Simulation summary

crystal, case, method, DOS near EF (about ±0.4 eV) [states/eV per atom]
D0a Cu3Al, "zinc substitutional on aluminum, 12.5% Zn substitution", DFT (PBE), 0.317